Simulation summary

Crystal	Symmetry	System	Method	Remark	Result
AlV₃	P4/mmm, No. 123	under biaxial strain of -2.4% in the (100) plane, other dimensions fixed	LAK	-	density of states within about 0.2 eV of the Fermi energy 0.675 states/eV per atom; Fermi velocity averaged over the Fermi surface 3.049 10⁵ m/s
monoclinic BaBiO3	C2/m	+2% biaxial strain in the (001) plane, other dimensions held	PBEsol	-	total energy per atom referenced to zero strain 9.897 meV/atom; ⟨σ∥⟩ (tension positive) 4.635 GPa; density of states within about 0.2 eV of the Fermi energy 0.066 states/eV per atom
Al₂Au₂SeS₃	Cm, No. 8	keeping the Au₂Ga₂SeS₃ lattice	PBEsol	-	lowest ω_opt(Γ) (< 0 if imaginary) 52.33 1/cm
Sc₂TeSe	P6̄m2, No. 187	-	HSE06	doubtful: it includes the strain energy of another functional's geometry	heat of formation -1.5 eV atom⁻¹
ZnCa₂Te₃	P3̄m1, No. 164	-	DD-r2SCANH	-	calculated Eg 1.8 eV
In₃As₂	R3̄m, No. 166	keeping the Sc₃As₂ lattice	PET-OMat-S (machine-learned potential)	without LO-TO splitting	top zone-centre optical mode 162 1/cm
PdTl2Cl6	Fm-3m	-	HSE06	-	conduction-band effective mass 0.71 mₑ
MoNb₂S₅Se	Cm, No. 8	-	r2SCAN+D3(BJ)	-	calculated Eg 0.0 eV